{"formula": "Ca3LiTe4", "sg": "Pm-3m, #221", "case": "wavelength: 633, thickness: 10", "xc": "r2SCAN+rVV10", "633 nm reflectivity contrast between light polarizations [points]": 0}